formula  symmetry  theory  formation energy [eV per atom]
PbHfO3 (lead hafnium oxide)  I4/m, no. 87  GGA-PBE  -2.5